Computed values

[r²SCAN+rVV10] atomic N adsorbed on bare RuAl(110), coverage 1.00 per nm²: adsorbate charge state from Bader charge analysis (net charge, electron gain negative) = -1.16 e, adsorbate-induced work function change = 0.12 eV, adsorbate spin magnetic moment from Hirshfeld partitioning (absolute value) = 0.00 μB
[r²SCAN+rVV10] Cr(CO)6 on unpassivated, bare Ru(0001), associative (non-dissociative) adsorption at 0.99 nm⁻² (remark: at best metastable, as a reacted form is lower in r2SCAN+rVV10): adsorbate charge state from Bader charge analysis (net charge, electron gain negative) = -1.62 e, adsorbate-induced work function change = 0.06 eV